formula  symmetry  system  functional  strain-induced change in total energy [meV per atom]  uniaxial stress (tension positive) [GPa]
Ga3AlO6  Cm  +1.5% uniaxial strain along [001]  MACE-MPA-0 (machine-learned potential)  1.649  3.299